Simulation summary

## PdGeS3 (space group Cmc21), ultrathin sheet, 1-layer
rev-vdW-DF2 results
electron affinity: 4.96 eV

## Al2ZnSe4 (space group I-42m), (101) slab, t_film = 9.7 Å
PBEsol results
electron affinity: 4.02 eV

## MgBeSe2 (space group I-42d), (110) surface, 10.0 Å film
r2SCAN+D3(BJ) results
electron affinity: 2.95 eV

## Cd2HgO3 (space group Imm2), (010) surface, 16.2 Å film
HSE06 results
electron affinity: 5.54 eV

## Sn3O4 (space group Pbam), (100) surface, 7.3 Å film
PBEsol results
electron affinity: 4.32 eV

## Na3Ba3PBi2 (space group P-62m), (10-10) slab, t_film = 7.2 Å
HISS results
electron affinity: 2.66 eV

## beta-PbO2, (001) slab, t_film = 3.4 Å
HSE06 results
electron affinity: 6.55 eV

## ZnTe (space group P63mc), (10-10) surface, 7.4 Å film
PBEsol results
electron affinity: 3.73 eV
experiment: ZnTe (cubic, F-43m): electron affinity = 3.53 eV (298 K)